Simulation summary

Crystal	System	Theory	CBM depth below vacuum [eV]	experimental value
m-O$_{2}$Zr	(0 1 0) surface, 10.4 Å thick film	PBE0@PBE	0.97	O2Zr (phase not stated): electron affinity 2.5 eV